| crystal | symmetry | theory | calculated band gap [eV] |
|---|---|---|---|
| LaB3O6 | P63 | G0W0 with spin-orbit coupling | 8.93 |